[r2SCAN] bcc W(100) with 8.1 × 10¹⁴ atoms/cm² of randomly deposited H after a post-deposition anneal, sample-averaged (N = 2), 161 Å² surface area per cell (remark: the bare face reconstructs in this cell): d(W–H), mean over bonds between added atoms and substrate = 1.90 Å